Calculated properties

We ran r2SCAN+U on monoclinic Mn2BaO4 [#11] and found that its maximum spin moment within an atomic sphere is 3.34 Bohr magnetons.
When orthorhombic MnHf2 [#63] is calculated with DFT (r2SCAN), the Hf 5d PDOS at E_F (states/eV/Hf atom) is 0.60 and the Mn 3d PDOS at E_F (states/eV/Mn atom) is 0.34.
We ran DFT (r2SCAN) on Ti3Ir2Zn2 [Cmmm] and found that its relative change in magnetic moment per unit volumetric strain, (dM/M)/(dV/V) is 0.45 and its K is 170 GPa.
When LaRh2B2C [I4/mmm] is calculated with DFT (r2SCAN), the density of states at the Fermi level is 0.33 per eV per atom.
When triclinic GaPOS3 [#1] is calculated with DFT (r2SCAN), the Pugh's ductility index (B/G) is 1.41, the longitudinal wave velocity is 4.44 km/s, the transverse acoustic velocity is 2.68 km/s, the average speed of sound is 2.96 km/s, the Θ_D is 319 K and the lower limit of lattice thermal conductivity is 0.71 W/m·K.
When monoclinic ordered BaGe0.5Si0.5 [#11] is calculated with DFT (r2SCAN), the absorptive part of the interband relative permittivity at 3 eV is 14 and the absorptive part of the interband relative permittivity at 5 eV is 6.3.
When RbTl2InCl4 [P2/m] is calculated with r2SCAN+rVV10, the closest Tl–Cl contact distance is 3.18 angstrom, the closest In–Cl contact distance is 3.19 angstrom and the closest Rb–Cl contact distance is 3.21 angstrom.
When CdFe2Br8 [C2/m] is calculated with r2SCAN+U+rVV10, the formation enthalpy is -0.71 eV atom⁻¹.
We ran DFT (r2SCAN) on tetragonal Pd3MnZr4 [#123] and found that its Zr 4d PDOS at E_F (states/eV/Zr atom) is 1.01, its Mn 3d PDOS at E_F (states/eV/Mn atom) is 0.57 and its Pd 4d PDOS at E_F (states/eV/Pd atom) is 0.25.
When tetragonal Nb14TaGe [#123] is calculated with DFT (r2SCAN), the shortest Nb–Nb distance is 2.84 angstrom, the closest Ta–Nb contact distance is 2.85 angstrom and the closest Nb–Ge contact distance is 2.87 angstrom.
When monoclinic NaAgS2O3·H2O [#7] is calculated with DFT (r2SCAN), the per-atom electron population of the occupied Ag(4d) states is 9.9, the occupied Ag 4d band centre relative to the VBM is -2.93 eV, the per-atom electron population of the occupied H(1s) states is 0.3, the occupied H 1s band centre relative to the VBM is -8.66 eV, the per-atom electron population of the occupied S(3p) states is 3.0 and the occupied S 3p band centre relative to the VBM is -4.34 eV.
When orthorhombic PtU [#63] is calculated with DFT (r2SCAN), the average atomic basin volume of uranium from Bader analysis is 20.8 Å³ and the average atomic basin volume of platinum from Bader analysis is 25.0 Å³.